SiBAsO6 (space group C2) was studied in r2SCAN, where its computed E_gap equals 5.0 eV.
Li₃Zn₂Be₂Al₃S₁₀ (space group P1) was studied in r2SCAN, where its computed E_gap equals 4.1 eV.
magnesium orthogermanate (Mg₂GeO₄) (space group P4₁22) was studied in HSE06, where its computed E_gap equals 5.7 eV. In experiments on Mg2GeO4 (spinel, Fd-3m), the optical gap is 5.1 eV (film, spectroscopic ellipsometry).
Er3Cu3Sb4 (space group I-43d) was studied in HSE06 (remark: 4f levels left out), where its computed E_gap equals 0.7 eV.